1. Mg$_{3}$ZnS$_{4}$ (space group C2/m, no. 12), (010) in-plane biaxial strain of -1.2%: r2SCAN meta-GGA calculated smallest valence-to-conduction band gap at the same k-point 2.488 eV
2. W3MoSe6Te2 (space group Pm), -0.8% biaxial strain in the (001) plane: DFT (PBE) calculated smallest valence-to-conduction band gap at the same k-point 0.912 eV